First-principles data

| formula | space group | method | result | measured |
|---|---|---|---|---|
| HfW3N | P4/nmm | r²SCAN | density ρ 17.31 g cm⁻³; energy relative to competing phases 54 meV per atom; cohesive energy per atom 7.72 eV per atom; electronic DOS g(EF) 0.39 per eV per atom | - |
| K2CoH5 | P4/mmm | r²SCAN | density ρ 2.10 g cm⁻³; cohesive energy per atom 2.48 eV per atom | - |
| MgNiAs | P4/nmm | r²SCAN | density ρ 5.68 g cm⁻³; energy relative to competing phases 10 meV per atom; cohesive energy per atom 3.59 eV per atom; electronic DOS g(EF) 0.51 per eV per atom | - |
| PdSiSe | Pca21 | r2SCAN+rVV10 | density ρ 6.69 g cm⁻³; energy relative to competing phases 119 meV per atom; cohesive energy per atom 4.47 eV per atom | - |
| RbNaSc2O4 | P2/m | r2SCAN+rVV10 | density ρ 4.07 g cm⁻³; energy relative to competing phases 73 meV per atom; cohesive energy per atom 5.73 eV per atom | - |
| Lu2TeS2 | R-3m | r²SCAN | density ρ 6.43 g cm⁻³; energy relative to competing phases 97 meV per atom; cohesive energy per atom 5.34 eV per atom | - |
| Na3HO | Pm-3m | r²SCAN | density ρ 1.65 g cm⁻³; energy relative to competing phases 110 meV per atom; cohesive energy per atom 2.50 eV per atom | - |
| HgSn2 | I4/mmm | r2SCAN+rVV10 | density ρ 9.20 g cm⁻³; cohesive energy per atom 2.41 eV per atom; electronic DOS g(EF) 0.387 per eV per atom | - |
| fcc elemental gallium | - | r²SCAN | density ρ 6.44 g cm⁻³; cohesive energy per atom 2.69 eV per atom; electronic DOS g(EF) 0.379 per eV per atom | Ga (Cmce): cohesive energy 272 kJ/mol (sublimation enthalpy at 298 K); Ga (orthorhombic, Cmce): density 5.9 g/cm³ (293 K) |
| spinel MgRh2O4 | - | r²SCAN | density ρ 6.26 g cm⁻³; energy relative to competing phases -8 meV per atom; cohesive energy per atom 4.92 eV per atom | - |
| niobium mononitride | Pm-3m | r²SCAN | density ρ 6.97 g cm⁻³; cohesive energy per atom 6.34 eV per atom; electronic DOS g(EF) 0.846 per eV per atom | NbN (phase not stated): density 8 g/cm³, cohesive energy 347 kcal/mol |
| Sc2MoC2N | Immm | r²SCAN | density ρ 5.54 g cm⁻³; energy relative to competing phases 150 meV per atom; cohesive energy per atom 6.50 eV per atom; electronic DOS g(EF) 0.27 per eV per atom | - |
| MgCd(SeCN)4 | P-1 | r²SCAN | density ρ 3.14 g cm⁻³; energy relative to competing phases 353 meV per atom; cohesive energy per atom 4.44 eV per atom | - |
| L1₁-ordered PtCu | - | r²SCAN | density ρ 15.77 g cm⁻³; energy relative to competing phases -24 meV per atom; cohesive energy per atom 4.97 eV per atom; electronic DOS g(EF) 0.38 per eV per atom | PtCu (rhombohedral mineral, R-3m): density 15.63 g/cm³ (calculated from X-ray cell) |
| silver antimony diselenide | Cmc21 | r2SCAN+rVV10 | density ρ 6.18 g cm⁻³; energy relative to competing phases 45 meV per atom; cohesive energy per atom 3.03 eV per atom | AgSbSe2 (halite, Fm-3m): density 6.6 g/cm³ |
| NaHgBS3 | P-6c2 | r2SCAN+rVV10 | density ρ 4.14 g cm⁻³; energy relative to competing phases 21 meV per atom; cohesive energy per atom 3.56 eV per atom | - |
| V3S | I-42m | r2SCAN+rVV10 | density ρ 6.19 g cm⁻³; energy relative to competing phases 22 meV per atom; cohesive energy per atom 5.12 eV per atom; electronic DOS g(EF) 0.75 per eV per atom | - |
| GaNbO4 | C2/m | r²SCAN | density ρ 5.04 g cm⁻³; energy relative to competing phases -11 meV per atom; cohesive energy per atom 6.00 eV per atom | - |
| KOCN | Ima2 | r2SCAN+rVV10 | density ρ 2.18 g cm⁻³; cohesive energy per atom 5.19 eV per atom | - |
| Sc6Nb2C5 | R-3m | DFT-LDA | density ρ 4.55 g cm⁻³; electronic DOS g(EF) 0.63 per eV per atom | - |
| KNaAl2Se4 | P4/mcc | r2SCAN+rVV10 | density ρ 3.73 g cm⁻³; energy relative to competing phases 19 meV per atom; cohesive energy per atom 3.80 eV per atom | - |
| H2B2P2O7 | C2/c | r²SCAN | density ρ 2.38 g cm⁻³; energy relative to competing phases 38 meV per atom; cohesive energy per atom 5.36 eV per atom | - |
| thallium antimony disulfide | R3 | r²SCAN | density ρ 5.88 g cm⁻³; energy relative to competing phases 38 meV per atom; cohesive energy per atom 3.02 eV per atom | TlSbS2 (weissbergite, P-1): density 5.79 g/cm³ |
| Na2HgS2 | Pnnm | r2SCAN+rVV10 | density ρ 4.21 g cm⁻³; energy relative to competing phases 22 meV per atom; cohesive energy per atom 2.73 eV per atom | - |